Calculated properties

[r²SCAN] TiAlO3 (#148), +1.5% biaxial strain in the (0001) plane: N(E) within ~0.2 eV of E_F = 0.406 states/eV per atom, spin polarization P close to the Fermi level = 100 %, largest on-site spin moment = 0.861 Bohr magnetons, strain-induced change in total energy = 5.728 meV/atom, mean in-plane stress (negative in compression) = 6.548 GPa
[GGA-PBEsol] MnCu3Te4 (#215): heat of formation = -0.07 eV/atom
[DFT-LDA] Li5HF4 (#166) (remark: without LO-TO splitting): maximum zone-center phonon frequency (no LO-TO splitting) = 1107 cm⁻¹
[HSE06+D3] dehydroxylated pyrophyllite (Al2Si4O11) (P-1): m_e* = 0.51 m_0